{"formula": "W₂C (010) [Pbcn] deposited on Nb₂GaC (0001) [P6₃/mmc]", "xc": "r²SCAN+rVV10", "work of separation [J/m²]": 5.31, "shortest distance across [Å]": 2.17, "contact potential [eV]": -0.04}
{"formula": "Ru₃Re/a-SiO₂ stack", "xc": "r²SCAN with HSE06 band edges", "remark": "a learned potential made the glass; doubtful", "hole barrier [eV]": 4.921}